First-principles data

formula; case; functional; remark; highest energy on the proposed pathway, relative to the vapor-phase reactant [eV]
dissociation step O2(a) → 2 O(a) over Ir(211) with an adlayer of 1.8 CH2CHCH2 per nm²; 1.09 nm² cell; optB88-vdW//rev-vdW-DF2; "the same calculation in rev-vdW-DF2 missed its lab check on clean surfaces' barriers; any barrier to entering the layer is left out; no saddle was found on the path"; -2.63
bond-breaking step HCOOH* → COOH* + hydrogen adatom on ruthenium (0001) with a preadsorbed C2H5 density of 4.9 nm⁻²; 1.02 nm² cell; rev-vdW-DF2; "this method missed its lab check on clean surfaces' barriers; the layer has a lower arrangement that the search missed; the search may have missed a lower arrangement of the layer; the barrier may be far too high, as the top wasn't joined to the reactant; any barrier to entering the layer is left out; no saddle, as the path falls straight to the products"; -0.42